a slab model of the tetragonal HfO2 (110) surface (P42/nmc, free-standing, 6 cation layers) (ε_∥ = +3% (biaxial), both faces clean, symmetry constraints on, (hkl) in the 3.6 × 3.6 × 5.2 Å setting) was studied in r2SCAN on r2SCAN+rVV10 geometries (remark: not checked against measurements), where its energy of the equally strained parent crystal relative to the unstrained bulk monoclinic (P21/c) phase equals 207.4 meV per cation.
a slab model of the tetragonal ZrO2 (110) surface (P42/nmc, free-standing, 6 cation layers) (ε_∥ = +1.5% (biaxial), both faces clean, symmetry constraints on, (hkl) in the 3.6 × 3.6 × 5.2 Å setting) was studied in HSE06 on r2SCAN+rVV10 geometries (remark: not checked against measurements), where its energy of the equally strained parent crystal relative to the unstrained bulk monoclinic (P21/c) phase equals 118.3 meV per cation.
a Pca2_1 Hf0.5Zr0.5O2 (011) slab in vacuum (8 cation layers) (polar axis c, Hf and Zr in alternate planes, at -1.5% biaxial strain, bare, faces named by its polarization as cut) was studied in PBEsol on r2SCAN+rVV10 geometries (remark: not checked against measurements), where its energy of the equally strained parent crystal relative to the unstrained bulk monoclinic (P21/c) phase equals 69.8 meV per cation.